DFT results

## SnGe4 in No. 88, (100) surface, hydrogen-terminated film, 9.2 Å thick
LDA results
calculated band gap: 1.4 eV

## Ga2In6TeSe7 in No. 8, 2D sheet, 1L nanosheet
PBEsol+D3(BJ) results
calculated band gap: 1.5 eV

## PdRhAs in No. 189, (10-10) surface, 5.6 Å thick
r²SCAN+D3(BJ) results
calculated band gap: 0.0 eV

## SnTiS4 in No. 14, (001) surface, 9.1 Å thick
HSE06 results
calculated band gap: 0.8 eV